First-principles data

We ran evGW0@PBEsol on Cs2BaSrTe2F2 (No. 99) and found that its theoretical lowest direct band-gap energy E_dir is 2.631 eV.
We ran HSE on a two-dimensional (2D) nanosheet of SnMgSSe (in-plane εxx = εyy = +1.5%) and found that its theoretical lowest direct band-gap energy E_dir is 2.249 eV.